Computed values

r²SCAN+U gives α-Sr2CrO4 (I4/mmm) a magnetic moment of 0.00 μB/atom. DFT-r2SCAN predicts that the (010) surface of LaMg11Ag (C2/m) (ending in half a plane of Mg over 2 Mg and 2 Mg) has an isotropic surface stress f (tensile positive) of 0.5 N/m. DFT-r2SCAN predicts that the (100) surface plane of CeCo4B4-type B4Rh4Y (a half-occupied layer of Rh termination above B) has an isotropic surface stress f (tensile positive) of 1.3 N/m. r²SCAN+rVV10 with HSE06 band edges gives sulfur on the selenium site in Ga2Mg2S4Se (P-3m1, #164) (under the most favorable growth conditions for the defect) (remark: Its formation energy is below zero at every Fermi level, so either the crystal takes up this defect in bulk, or a competing phase that would limit it isn't listed) a ΔEf(q = +1) with the Fermi energy at the VBM of 0.05 eV and a ΔEf(q = 0) with the Fermi energy at the VBM of -0.27 eV. DFT-r2SCAN gives the (011) surface plane of B2NiW2 (Immm, #71) (a half-occupied layer of Ni termination above WB) an outward displacement of the outermost Ni atoms relative to the slab centre of -0.09 Å. r²SCAN with HSE06 band edges gives interstitial N in antiperovskite Ca3BiN (Pm-3m) a (1-/0) CTL above the VBM of 0.57 eV and a (1-/0) CTL below the CBM of 0.48 eV. DFT-r2SCAN gives the (20-1) surface plane of Ge2Ir (C2/m, #12) (Ge termination above Ge and Ir) a workfunction of 4.76 eV. r²SCAN+rVV10 gives the (101) surface plane of AgBaFTe (P4/nmm, #129) (Ba termination above AgF) an outward displacement of the outermost Ba atoms relative to the slab centre of -0.28 Å.